{"formula": "WSi2", "sg": "I4/mmm", "case": "W self-interstitial", "xc": "RPBE + defect scattering theory", "remark": "not checked against measurements; only the initial slope, as a whole at.% may add far less; a host atom left its site as it relaxed", "orientationally averaged specific residual resistivity (dilute limit) [μΩ cm per at.%]": 137}
{"formula": "methylated amorphous SiO2 (a model of SiOCH), with 2.8 Si-CH3 and 1.4 OH per nm²", "case": "reaction [CO2]H* + RuO4 → [CO2]ORuO2(OH)* at a full inhibitor layer of HCOOH (bound by HCOOH + OH* → CHO2* + H2O; 1.4 per nm²), 1.45 nm² cell", "xc": "ωB97M-V//r2SCAN+rVV10", "remark": "not checked against measurements; one patch of a glass that a learned potential made; the slab may have a lower form", "ΔETS (vs. separated reactants) [eV]": 0.65, "activation energy from the adsorbed state [eV]": 1.19, "energy of the adsorbed products relative to the separated reactants [eV]": -3.19}
{"formula": "a-Ga-Zn-O (cation ratio Ga:Zn = 1:1)", "case": "Zn atom (bonded to 4 O at 1.93 to 2.06 Å), sample 1, generated by quenching, no defect introduced", "xc": "r2SCAN with semicore states", "remark": "such values missed their lab check; a learned potential made the glass", "⁶⁷Zn quadrupolar coupling constant C_Q [MHz]": -16.4}
{"formula": "Si0.5Ge0.5(100)-(2×1), with one H on each dimer atom, after replacing 6.5 H per nm² by Cl", "case": "removal of one surface atom as GeCl4(g), 1.23 nm² supercell", "xc": "HSE06//r2SCAN+rVV10", "remark": "not checked against measurements; an upper bound; one random arrangement of the alloy", "removal energy at the easiest site found, with any ligands taken from the surface [eV]": 6.33}